Calculated properties

GeO4Sn (#65), ion: Li, by: interstitial, directions: 1 / a learned potential (on structures that it relaxed and DFT didn't) / migration barrier for interstitial Li along the easiest path, by a learned potential 0.10 eV